Calculated properties

WC run on ordered Pb₂CdTe₀.₅S₀.₅Se₂ (space group #5) finished: formation energy referenced to the Imm2 phases of Pb₂CdSSe₂ and Pb₂CdTeSe₂ = 0.955 meV per atom